Simulation summary

clean (-111) face of ZrO2 in the monoclinic phase, surface Zr atom (bonded to 6 O, and to O of the adsorbate; 1.1 Å below the adsorbate-free surface's top heavy atom) beside reacted SOCl2 (split into ClOS (on O and Zr) and Cl (on Zr)), surface concentration Γ = 0.75 nm⁻²
functional: r2SCAN ΔSCF on r2SCAN+rVV10 geometries
remark: its lab check passed, but had no case like this; other products may be lower; less sure for a transition metal in a compound
Zr 3d5/2 BE shift from the substrate signal: 0.20 eV
initial-state Zr 3d5/2 chemical shift referenced to the substrate signal: 0.16 eV
screening component of the substrate-referenced zirconium 3d5/2 binding-energy shift: 0.04 eV